Simulation summary

When ScCd₂CuTe₄ (Ama2, no. 40) is calculated with GGA-PBEsol, the hole effective mass mh* harmonically averaged over directions is 0.250 m₀ and the total energy with respect to the I-42m-ordered phase is 8.152 meV/atom. We ran r2SCAN+D4 on C4O2Se4 (P21/c) (-0.75% biaxial strain in the (010) plane) and found that its hole effective mass mh* harmonically averaged over directions is 2.999 m₀, its E_strained − E_unstrained is 0.294 meV/atom and its avg. in-plane stress (+ = tension) is -0.351 GPa.